Formula, Symmetry, Theory, Remark, ΔE_mix vs. Cc GeSiN2O and Cc TiSiN2O [meV per atom]
TiGeSi2N4O2, No. 1, HSEsol, doubtful: it includes the strain energy of another functional's geometry, 9.726